DFT results

| crystal | space group | observed | theory | energy of formation [eV per atom] |
|---|---|---|---|---|
| hexagonal TiRuGe | P-62m | - | r2SCAN | -0.7 |
| La2Be3N2 | Cmmm | - | r2SCAN | -0.9 |
| orthorhombic cesium arsenide | Cmcm | - | r2SCAN | -0.4 |
| tetragonal Ba3Lu2W2O12 | P-4m2 | - | r2SCAN | -3.1 |
| rhombohedral LiMg2HgF6 | R-3 | - | r2SCAN | -3.2 |
| Ra2NiN2 | I4/mmm | - | r2SCAN | -0.5 |
| triclinic Cd13Sb10 | P-1 | - | r2SCAN+rVV10 | -0.1 |
| tetragonal LiMgAlH6 | P-421m | LiMgAlH6 (P321): formation enthalpy = -186.4 kJ/mol, or -0.2147 eV/atom | r2SCAN | -0.2 |
| hexagonal BeAl2C2 | P63mc | - | PBE | -0.1 |
| tetragonal Ba3SnO | I4/mcm | - | r2SCAN | -1.6 |
| monoclinic YCdO2Cl | P2/m | - | r2SCAN+U | -2.6 |
| hexagonal Ba3RhSe5 | P63/mcm | - | r2SCAN | -1.6 |